compound & system & functional & remark & log₁₀ of the net reaction rate per surface site (s⁻¹) at 150 °C, side reactions ignored & log₁₀ of the net reaction rate per surface site (s⁻¹) at 250 °C, side reactions ignored & log₁₀ of the net reaction rate per surface site (s⁻¹) at 350 °C, side reactions ignored \\
\hline
amorphous SiO2 with 4.1 OH per nm² & reaction O-H* + HfCl4 → O-HfCl3* + HCl at a full inhibitor layer of trimethoxy(phenyl)silane (bound by SiPh(OMe)3 + H* → SiC8H11O2* + CH4O; 2.1 per nm²), 1.45 nm² cell, gas at 10 Pa & transition-state theory on ωB97M-V//r2SCAN+rVV10 & not checked against measurements; one patch of a glass that a learned potential made; the slab has a lower form; with estimated vibrations & 2.9 & 4.0 & 4.0 \\